Simulation summary

crystal & symmetry & case & theory & remark & result \\
\hline
C interstitial within a freestanding 1T-HfS$_{2}$ monolayer & - & - & r2SCAN+rVV10 & the same atoms are lower as another defect; not checked against measurements & binding energy of the free neutral atom to the sheet (positive if bound) 3.52 eV \\
gaseous Bi(NH2) & - & name: amidobismuth & binary-encounter-Bethe (BEB) theory on Hartree-Fock orbitals with an ωB97M-V threshold & not checked against measurements & total cross section for ionization by electron impact at 50 eV 7.73 Å²; total cross section for ionization by electron impact at 70 eV 7.66 Å²; total cross section for ionization by electron impact at 100 eV 7.08 Å²; total cross section for ionization by electron impact at 200 eV 5.25 Å²; total cross section for ionization by electron impact at 500 eV 2.94 Å²; total cross section for ionization by electron impact at 1000 eV 1.74 Å² \\
gaseous Pd(O2CH)2 & - & name: bis(formato)palladium & binary-encounter-Bethe (BEB) theory on Hartree-Fock orbitals with an ωB97M-V threshold & not checked against measurements; Hartree-Fock's electronic state may differ from DFT's & ⟨σ$_{ion}$ v⟩ for Maxwellian electrons at kT_e = 2 eV 1.6e-16 m³/s; ⟨σ$_{ion}$ v⟩ for Maxwellian electrons at kT_e = 3 eV 1.5e-15 m³/s; ⟨σ$_{ion}$ v⟩ for Maxwellian electrons at kT_e = 5 eV 1.1e-14 m³/s; ⟨σ$_{ion}$ v⟩ for Maxwellian electrons at kT_e = 10 eV 7e-14 m³/s \\
Cl/Si(100)-(2×1) with Cl-Si-Si-Cl dimers & - & etch step (*Si)2SiCl2 + H2O(g) → (*Si)SiCl2(OH) + *SiH (H2O breaking the Si-Si back bond; once the site has reacted with 1 Cl2), cell area 1.18 nm² & transition-state theory on r2SCAN+rVV10 & this method missed its lab check on barriers; includes the strain of a crowded layer & log₁₀[r(1 Torr, 25 °C)/s⁻¹] for reaction from the gas phase (r per free site) -1.0; log₁₀[r(1 Torr, 250 °C)/s⁻¹] for reaction from the gas phase (r per free site) -0.1; log₁₀[r(1 Torr, 600 °C)/s⁻¹] for reaction from the gas phase (r per free site) 0.5; log10(k/s⁻¹) for barrier crossing from the adsorbed state at 25 °C 4.0; log10(k/s⁻¹) for barrier crossing from the adsorbed state at 250 °C 5.8 \\
the reaction Ti(CH3CH(CH3)O)4* → Ti(CH3CH(CH3)O)3* + CH3CH(CH3)O* on Si-terminated C54-TiSi2(111) precovered with 17.6 Ti per nm² & - & 1.82 nm² cell & rev-vdW-DF2 & this method missed its lab check on clean surfaces' barriers; only an estimate, as no saddle converged & E$_{TS}$ relative to the gas-phase reactant -5.11 eV; transition-state destabilisation relative to the clean surface, both energies referenced to the gas (positive = less stable) -4.59 eV \\
a C dangling bond (backed by three Si) with added F near the interface of SiO2 on the polar faces of 4H-SiC (model 3) & - & 0.9 Å into the 4H-SiC from interface 2, the C face, (000-1), of 4H-SiC against SiO2 & r²SCAN & one site in one model; the site was built around H, so may be tight; a lower structure may be missing; a nearby site is lower; a lower state of another sort isn't counted; not checked against measurements & binding energy E$_{b}$ referenced to an isolated F atom, positive for a bound state, with the defect charge unchanged at -1 2.55 eV \\
Co(iPr-dad) adsorbed on Co/Si-terminated CoSi2(110) & - & iPr-dad: 1,4-diisopropyl-1,4-diazabutadiene & rev-vdW-DF2 & - & longest C–N bond in the adsorbed species 1.50 Å \\
w-indium mononitride & - & nitrogen-site arsenic & DD-RSH-CAM & an unsure finite-size correction; not converged with the cell's size; this method missed its lab check on levels & ZPL for capture of a valence-band hole (initial charge state 0) 0.38 eV; d$_{FC}$ (hole capture, initial charge state 0) 0.21 eV; average phonon energy for hole capture in charge state 0 46 meV; lower-bound estimate of the Huang–Rhys parameter S for hole trapping in charge state 0 4.6; ΔE$_{b}$ (classical, nonradiative hole capture, q = 0) 0.03 eV \\
Pbcn-phase HfO$_{2}$ with B substituting 6.25% of the cations, compensated by O vacancies at 1.56% of O sites & - & fully relaxed, single Hf$_{30}$B$_{2}$O$_{63}$ SQS & r2SCAN+rVV10 & not checked against measurements & smallest of the three pseudocubic lattice parameters 4.893 Å; pseudocubic lattice parameter b$_{pc}$, with a$_{pc}$ ≤ b$_{pc}$ ≤ c$_{pc}$ 5.173 Å; longest pseudocubic lattice constant 5.699 Å \\
rutile-type TiO$_{2}$ with 2 substitutional Al on the Ti sublattice and 1 vacancy on the O sublattice per 16-formula-unit cell & - & lowest arrangement found, (001) film at +1% biaxial strain, space group Fmm2, the ideal rutile cell's axes a ≤ b & LDA & not checked against measurements; the rutile cell can't hold a distortion that may lower it; functionals disagree on whether it's polar; undoped rutile TiO2 comes out much too soft; includes local shifts around the defects & mean Ti polar displacement along the a axis 0.036 Å; average polar shift of Ti in the b direction 0.036 Å; average polar shift of Ti in the c direction 0.000 Å \\
B(OH)$_{2}$-OB(OH)$_{2}$ cluster model of B$_{2}$O$_{3}$ at the second transition state of H$_{3}$PO$_{4}$-mediated B–O bond hydrolysis in water & - & 3 further explicit waters, etchant at 1 mol/L, associative path; at this point: B-O breaks and 2 H transfers & ωB97M-V/SMD//B3LYP-D4 & - & WBI(B–O_leaving) 0.57; q$_{IAO}$(central B) 0.91 e; IAO charge on the leaving O -0.69 e \\
gaseous Hf(NMe2)3(OMe) & - & - & PBE0-D3(BJ) & - & Hf-N bond length (central atom to ligand) 2.032 Å; Hf-O bond length (central atom to ligand) 1.928 Å; partial charge on the central Hf from IAO population analysis 1.42 e; q(Hf) of the central atom from Bader analysis 2.50 e \\
(110) surface of molybdenum with a 2×1 superstructure of oxygen in threefold hollows at half-monolayer coverage & - & S atom (bonded to 2 H, and to Mo of the surface) of intact adsorbed H2S, adsorbed at a surface density of 0.89 × 10¹⁴ per cm² & RPBE ΔSCF on r2SCAN+rVV10 geometries & at best metastable, as a reacted form is lower & S 2p3/2 XPS peak position on a Fermi-referenced binding-energy scale calibrated with one measured line 164.10 eV \\
scission of chemisorbed SiH$_{2}$Cl$_{2}$ into adsorbed SiHCl$_{2}$ and adsorbed H on CsCl-type RuSi(110) with Ru/Si termination & - & - & r2SCAN+rVV10//rev-vdW-DF2 & not checked against measurements & reaction energy with each species adsorbed separately 0.00 eV \\
cubic copper & #225 & substitutional Ge on the Cu site at the 1/2⟨110⟩ edge dislocation, dislocation with b = 1/2⟨110⟩ lying along ⟨112⟩ in the (111) slip plane, defect–image distance 8.7 Å along the line & GGA-PBEsol & - & d$_{NN}$(Ge) in the bulk 2.54 Å; Löwdin atomic charge on Ge (bulk) -1.16 e \\
reaction of adsorbed TiBr$_{2}$ with adsorbed H to form adsorbed TiBr and HBr on the Si-terminated (210) surface of TiSi (lattice constants b < c < a) & - & - & harmonic transition-state theory on r2SCAN+rVV10//rev-vdW-DF2 & the same calculation in rev-vdW-DF2 missed its lab check on barriers; the saddle is mainly another motion than the bond's breaking & log₁₀(k$_{1}$/s⁻¹), forward step, per site with θ = 1 for each adsorbed reactant, T = 200 °C -12.4; log₁₀(k$_{1}$/s⁻¹), forward step, per site with θ = 1 for each adsorbed reactant, T = 300 °C -7.6; log₁₀(k$_{1}$/s⁻¹), forward step, per site with θ = 1 for each adsorbed reactant, T = 400 °C -4.3; log10 of the reverse rate constant in s⁻¹ at 300 °C, per site at unit coverages 11.2 \\
the gas-phase dissociation Nb(O)H2 → Nb(O)H + H & - & - & PBE0-D3(BJ)//ωB97X-D3(BJ) & not checked against measurements & bond cleavage energy at 0 K 2.76 eV \\
the gas-phase reaction As(NHMe)3 → As(NHMe)2 + NHMe & - & - & a collision-limit estimate on PBE0-D3(BJ) & not checked against measurements & maximum possible log10 k∞ at 200 °C, k∞ in s⁻¹ -8.8; maximum possible log10 k∞ at 300 °C, k∞ in s⁻¹ -3.9; maximum possible log10 k∞ at 400 °C, k∞ in s⁻¹ -0.4 \\
gaseous MoOBr2 & - & - & ωB97M-V//ωB97X-D3(BJ) & the singlet is spin-contaminated, so the true gap may be twice this & singlet energy relative to the triplet 28.1 kJ mol⁻¹ \\
monoclinic CuAl intermetallic & #12 & copper-site silicon, the 4i Cu position whose shortest interatomic distance is 2.38 Å, to Al, lattice parameter β = 125° & LAK + defect scattering theory & not checked against measurements & orientationally averaged specific residual resistivity (dilute limit) 7.53 μΩ cm per at.% \\
solid Cu3(C5HF6N2)3 (C5HF6N2 has SMILES FC(F)(F)c1cc(C(F)(F)F)[n-]n1) & - & molecular solid, P$\bar{1}$, 2 f.u. per primitive cell & r2SCAN+rVV10//rev-vdW-DF2 & the same calculation in rev-vdW-DF2 missed its lab check on differences between like compounds; melting and decomposition are ignored; a very soft mode may overstate the entropy and pressure & base-10 logarithm of the vapor pressure in Pa at 25 °C -13.4; base-10 logarithm of the vapor pressure in Pa at 100 °C -6.7; base-10 logarithm of the vapor pressure in Pa at 150 °C -3.6; base-10 logarithm of the vapor pressure in Pa at 200 °C -1.1; T$_{sub}$ at a vapor pressure of 1 Torr 562 K \\
am-In$_{2}$O$_{3}$ & - & O vacancy (charge +1; the missing O was bonded to 3 In; nearest metals In at 2.0 Å, In at 2.1 Å, In at 2.5 Å, In at 3.4 Å and In at 3.7 Å) & LAK on r2SCAN geometries & not checked against measurements; a learned potential made the glass; this form is never the stable one in HSE06 & overall ESR hyperfine broadening from In, Ga and H nuclei (standard deviation σ) 221.8 mT; second-moment width √M$_{2}$ of the full In, Ga and H ESR hyperfine envelope omitting the nucleus with the largest share of M$_{2}$ 107.5 mT; unpaired-spin participation ratio relative to the cell size (about 180 atoms) 0.054 \\
Al2O3 on Al0.25Ga0.75N(0001) & - & Al atom (bonded to 1 F at 1.69 Å, 2 O at 1.74 to 1.81 Å and 1 N at 1.82 Å; bonded to the added F; 0.7 Å into the amorphous Al2O3 from the interface at the N face (000-1) of Al0.25Ga0.75N) at an O vacancy with added 2 F (charge 0; 1.2 Å into the amorphous Al2O3 from the interface at the N face (000-1) of Al0.25Ga0.75N) in a stack & r2SCAN ΔSCF on HSE06 geometries & atoms' shifts narrowly missed their lab check; one small model of the interface; the glass has partly ordered; the frozen core made Al's shifts 12% off in test molecules; includes this model's interface dipole & Al 2p binding energy minus its average over interior sites of the Al$_{0.25}$Ga$_{0.75}$N without the defect 1.40 eV \\
α-quartz SiO2(0001) with 9.7 geminal silanols per nm² & - & etch step (*O)2SiF2 + Cl2(g) → (*O)SiClF2 + *OCl (Cl2 breaking the Si-O back bond), 1.44 nm² cell & rev-vdW-DF2//r2SCAN+rVV10 & r2SCAN+rVV10 missed its lab check on barriers; a ligand bridges two atoms, which the equation doesn't show; a lower path may exist & reverse barrier 0.27 eV \\
Cu2O(100) with 5.6 bridging OH per nm² (a model of copper's native oxide), carrying the product of O-H* + Ru(PhEt)(Et-chd) → O-Ru(PhEt)(Et-chd·H)* & - & reaction Ru(PhEt)(Et-chd·H)* + H2 → RuH(PhEt)(Et-chd·H)* + H* (with that H on an atom that held the fragment), surface cell area 1.43 nm² & r2SCAN+rVV10 & not checked against measurements; a product has no bond to the surface, and might desorb; other bonds change too & reaction energy from the separated reactants to the adsorbed products -0.89 eV \\
gaseous Ru(CO)3(CNMe) & - & name: tricarbonyl(methyl isocyanide)ruthenium & ωB97M-V without VV10//ωB97X-D3(BJ) & - & electric dipole moment 6.64 D \\
single gas-phase pair of neutral V and Re atoms & - & lowest-lying state found, measured from the free-atom dissociation limit & scalar-relativistic MP2 & not checked against measurements; lacks spin-orbit coupling, which matters here & pair interaction energy at an interatomic distance of 1 Å 118.1 eV; pair interaction energy at an interatomic distance of 1.1 Å 65.52 eV \\
Si0.5Ge0.5(100), with OH on each dimer's Si and H on its Ge, on alternate sides of the row & - & reaction BuSH → SBu* + H* (by S-H scission, opening one of the surface's Si-Ge bonds; BuSH = butanethiol), 1.22 nm² supercell, gas pressure 10 Pa & transition-state theory on optB88-vdW//r2SCAN+rVV10 & r2SCAN+rVV10 missed its lab check on sticking probabilities; one random arrangement of the alloy; the product can fall back, so it assumes a further step that takes 1 s & base-10 logarithm of the per-site net rate in s⁻¹ at 150 °C, assuming no competing reactions -6.3; base-10 logarithm of the per-site net rate in s⁻¹ at 250 °C, assuming no competing reactions -5.9; base-10 logarithm of the per-site net rate in s⁻¹ at 350 °C, assuming no competing reactions -7.1; base-10 logarithm of the per-site net rate in s⁻¹ at 450 °C, assuming no competing reactions -8.0 \\
gaseous BCl2(dmae) & - & name: dichloro(2-dimethylaminoethoxy)borane & ωB97M-V without VV10//ωB97X-D3(BJ) & - & electric dipole moment 6.96 D \\
amorphous InGaZnO_x (In/Ga/Zn molar ratio 4/1/1) & - & H atom (neighbours Ga at 1.58 Å (which has 3 O); nearest O at 2.65 and 2.72 Å) at an O vacancy holding one H (charge +1; as H on metal; the missing O was bonded to 1 In and 2 Ga; nearest metals Ga at 1.8 Å, In at 2.3 Å, Ga at 2.7 Å, In at 3.6 Å and In at 3.6 Å) & LAK on r2SCAN geometries & such values missed their lab check, which had only other elements; a learned potential made the glass & C_Q(²H) 0.072 MHz; asymmetry parameter η of the electric field gradient tensor 0.13 \\
amorphous InGaZnO_x (In/Ga/Zn molar ratio 2/2/1) & - & Ga atom (with a share of the trapped electrons; neighbours O at 1.89, 1.90 and 1.90 Å; nearest metal In at 2.59 Å; 2.83 Å from the defect) at interstitial H (charge -1; as a hydroxyl; nearest metals Zn at 2.3 Å, Zn at 2.4 Å, Ga at 2.7 Å, Zn at 2.7 Å and Ga at 2.7 Å) & r²SCAN & such values missed their lab check; a learned potential made the glass; the structure isn't a minimum in HSE06; metals trap two of the electrons, and in HSE06 such forms are almost never as stable as charge +1 & C_Q (e²qQ/h) of ⁷¹Ga -14.9 MHz; asymmetry parameter η of the electric field gradient tensor 0.31 \\
monoclinic tetraboron carbide & #8 & cobalt at an interstitial site & HSE06 & a lower state may be missing; less sure for a partly filled d or f shell; the host's gap may be too narrow; this method missed its lab check & transition level ε(2+/1+) measured from the VBM 0.60 eV; transition level ε(2+/1+) measured down from the CBM 3.20 eV; transition level ε(1+/0) measured from the VBM 1.70 eV; transition level ε(1+/0) measured down from the CBM 2.09 eV; transition level ε(0/1-) measured from the VBM 2.70 eV; transition level ε(0/1-) measured down from the CBM 1.10 eV \\